Simulation summary

## cobalt silicide Co$_2$Si$_3$, thin (0001)-oriented layer, ~9 Å thick
TM results
work function: 4.70 eV

## nickel platinum aluminum silicide Ni$_2$Pt$_2$Al$_3$Si$_5$ [Fmm2, orthorhombic]
N12-SX results
remark: doubtful
density of states within about 0.4 eV of the Fermi level: 0.204 states/eV per atom